DFT results

Calculations on the recoil ejection of AlF from the surface of fluorinated Al2O3(1-102) (α phase) with 8.2 terminal and 8.2 bridging F atoms/nm² (kick along the outward surface normal applied to AlF as a unit, 3 Al-O and 2 Al-F surface bonds, Al 1.57 Å beneath the topmost atom, 1.22 nm² supercell, T = 0 K) with r²SCAN molecular dynamics (remark: not checked against measurements) yield an estimated outward kinetic energy of the ejected AlF after a recoil of 15.79 eV of 1.24 eV.